Formula; Space group; System; Functional; Remark; Result
rutile tin dioxide; -; Ga_Sn center, charge +1, spin 1, about C2v symmetry, nucleus: Sn with 6 O at 2.06 to 2.07 Å, 4.68 Å from the atom with the most spin, mean of 2 alike; DD-PBE0 on HSE06 geometries; -; integrated spin magnetization in the atom's Voronoi volume 0.000 electrons
gaseous [MoEt5]2; -; -; ωB97M-V//PBE0-D3(BJ); a ground state's spin is unsure; ΔE(BS singlet − triplet) 0.0 kJ mol⁻¹
LuCu4Al8; I4/mmm; relaxed using the r2SCAN functional; r2SCAN+SOC + Boltzmann transport with a constant mean free path; not checked against measurements; "orbital contribution to the transverse MR ratio (3-axis avg., B·λ = 100 T·nm) 3.8 %; orbital contribution to the transverse MR ratio (3-axis avg., B·λ = 1000 T·nm) 86 %; longitudinal orbital magnetoresistance Δρ/ρ at Bℓ = 100 T nm, averaged over three axes 1.9 %; longitudinal orbital magnetoresistance Δρ/ρ at Bℓ = 1000 T nm, averaged over three axes 27 %"
reaction Ti(N(CH3)2)(Cp)* → Ti(Cp)* + N(CH3)2* on Si-terminated C54-TiSi2(111); -; -; harmonic transition-state theory on optB88-vdW//rev-vdW-DF2; the same calculation in rev-vdW-DF2 missed its lab check on barriers; "decadic logarithm of the forward rate coefficient in s⁻¹ at 200 °C 7.8; decadic logarithm of the forward rate coefficient in s⁻¹ at 300 °C 8.7; decadic logarithm of the forward rate coefficient in s⁻¹ at 400 °C 9.4; common logarithm of the rate constant of the back reaction in s⁻¹ per site, at 300 °C and unit coverages 4.5"
the gas-phase dissociation TiCp(OH)3 → Ti(OH)3 + Cp; -; -; B2GP-PLYP-D3(BJ)//ωB97X-D3(BJ); not checked against measurements; BDE at 0 K 3.11 eV
FE o-phase ZrO2 (Pca2_1) containing substitutional Y (12.5% of cations, filling adjacent bc cation planes in turn) and compensating O vacancies (3.12% of O sites); -; mechanically free, Zr28Y4O62 cell, lowest of the unconstrained pathways found for reversing the polarization of 32 formula units; r2SCAN+rVV10; "not checked against measurements; the polar phase is strongly distorted"; energy barrier to polarisation reversal, ΔEb 7.0 meV per formula unit
S-site P in free-standing 1T-PtS2 single layer; -; -; r2SCAN+rVV10; not checked against measurements; formation energy when neutral (from black P and α-S) 1.13 eV
reaction of [Sn(H2O)5]²⁺ with C2H7NO in water to give [Sn(C2H8NO)(OH)(H2O)2]²⁺ and 2 H2O; -; ligand, in any protonation state: ethanolamine; ωB97M-V/SMD//B3LYP-D4 with 12 explicit outer waters; "this method missed its lab check; the method's mean absolute error on like measurements is 1.8 log units"; "log10 of the stability constant at 25 °C 6.4; standard Gibbs free energy change for the reaction at 25 °C -36.4 kJ mol⁻¹"